First-principles data

compound & symmetry & system & functional & result \\
\hline
V$_2$TiSiC$_4$ & P3m1 & [0001] axis strained uniaxially by +2.25% & r2SCAN meta-GGA & density of electronic states g(E) within roughly 0.2 eV on either side of the Fermi level 0.494 states/eV per atom; energy difference ΔE with respect to the unstrained lattice 4.822 meV/atom; σ (uniaxial, tension positive) 5.882 GPa \\
SrCaPt$_2$Zn & Imm2 & - & HSE06 hybrid DFT & heat of formation -0.88 eV per atom \\